Within MACE-MPA-0 (machine-learned potential), Sc<sub>2</sub>OSeTe (Cm, #8) (remark: doubtful: the cells may differ in a second way, such as a distortion that only some of them made, so their differences needn't come from the stated change) is found to have a G<sub>H</sub> of 32.27 GPa, a modulus of elasticity (Hill average) of 83.67 GPa, a relative energy E<sub>rel</sub> (reference: R3m ordering) of -0.154 meV per atom, a Poisson's ratio ν<sub>H</sub> in the Hill approximation of 0.296, a v<sub>L</sub> (polycrystal) of 4.687 km/s and a S-wave velocity of the polycrystalline material of 2.522 km/s.

Within PET-OMAD-S (machine-learned potential), PbHgSTe (Pmm2, #25) is found to have a G<sub>H</sub> of 16.50 GPa, a modulus of elasticity (Hill average) of 41.93 GPa, a Poisson's ratio ν<sub>H</sub> in the Hill approximation of 0.271, a v<sub>L</sub> (polycrystal) of 2.559 km/s, a S-wave velocity of the polycrystalline material of 1.435 km/s and a θ<sub>D</sub> from the mean sound velocity of 154.1 K.